Calculations on the gas-phase reaction PbEt4 → PbEt3 + Et with ωB97M-V//PBE0-D3(BJ) yield a bond dissociation enthalpy, ΔH_298 of 217.3 kJ mol⁻¹, a Gibbs free energy of reaction at 298 K and 1 bar of 164 kJ mol⁻¹, a Gibbs free energy of reaction at 500 K and 1 bar of 126 kJ mol⁻¹ and a Gibbs free energy of reaction at 700 K and 1 bar of 87 kJ mol⁻¹.

With ωB97M(2)//PBE0-D3(BJ), we obtain for the gas-phase reaction Sr(iPr-fmd)2 → Sr(iPr-fmd) + iPr-fmd (iPr-fmd: N,N'-diisopropylformamidinato) (remark: not checked against measurements) a bond dissociation enthalpy, ΔH_298 of 417.0 kJ mol⁻¹.

Calculations on the gas-phase reaction TeI2 → TeI + I with PBE0-D3(BJ) (remark: spin-orbit coupling is treated only roughly) yield a bond dissociation enthalpy, ΔH_298 of 153.5 kJ mol⁻¹ and a reaction entropy at a temperature of 298 K and a pressure of 1 bar of 113 J/(mol K).

Calculations on the gas-phase reaction BHF2 → BF2 + H with r²SCAN-D4//PBE0-D3(BJ) (remark: not checked against measurements) yield a bond dissociation enthalpy, ΔH_298 of 431.7 kJ mol⁻¹.